We ran r2SCAN+rVV10 on a free-standing (-111) slab of monoclinic (P21/c) ZrO2 with 5 cation layers (1 HF adsorbed on each surface per 44 Å² cell) (remark: not checked against measurements) and found that its diagonal component of the surface stress tensor along the 6.76 Å cell edge (tension positive) is 2.97 N/m, its surface stress component perpendicular to the 6.76 Å axis (positive in tension) is 3.12 N/m and its unsigned shear surface stress along the cell's 6.76 Å side is 0.87 N/m.